Calculated properties

ordered Sn$_{1.5}$GeSi$_{0.5}$N$_{4}$ in R3m, No. 160, under uniaxial strain of +1% in the [1$\bar{1}$00] direction, other dimensions fixed / HSE06 / m$_{e}$* 0.23 m_0
SiO$_{2}$ in P6$_{3}$22, No. 182 / TASK / m$_{e}$* 0.59 m_0 [measured: SiO2 (amorphous): electron mass 0.5 m_e (film, tunnelling effective mass, thermally grown thin oxide, Fowler-Nordheim tunnelling)]